Simulation summary

crystal, space group, theory, separation of the n-type and p-type Fermi-level pinning energies [eV]
ScSbSi₂Se₆, "R3, no. 146", "derived from HSE06, and from the study of doping limits (r²SCAN+rVV10, against HSE06's band edges)", 1.09
B₄C, "Cm, no. 8", "derived from HSE06, and from the study of doping limits (r²SCAN, against HSE06's band edges)", 2.05
MgAl₂SiP₄, "I4̄2m, no. 121", "derived from HSE06, and from the study of doping limits (r²SCAN, against HSE06's band edges)", 1.02
Sm4CdZnPd2O12, P-1, "derived from HSE06, and from the study of doping limits (r²SCAN, against HSE06's band edges)", 0.60
KAl5Sb4Te2, I-4m2, "derived from HSE06, and from the study of doping limits (r²SCAN+rVV10, against HSE06's band edges)", 1.67
NaSbS₂, "P1, no. 1", "derived from HSE06, and from the study of doping limits (r²SCAN, against HSE06's band edges)", 0.42
SnSb₃S₃Br₅, "P1, no. 1", "derived from HSE06, and from the study of doping limits (r²SCAN+rVV10, against HSE06's band edges)", -0.04
MgAl₂Te₄, "I4̄2m, no. 121", "derived from HSE06, and from the study of doping limits (r²SCAN+rVV10, against HSE06's band edges)", 0.99